First-principles data

r²SCAN gives the neutral O interstitial in V3Pd2 (space group I4/mmm, #139) (25-atom supercell, referenced to the pure elements) a defect formation energy of -0.53 eV.
DFT-LDA gives neutral antisite S on the Sn sublattice (site 2 of 2) in Ta2Sn2S7Se (space group P3m1, #156) (48-atom supercell, referenced to the pure elements) (remark: doubtful: it includes the strain energy of another functional's geometry) a defect formation energy of 2.31 eV.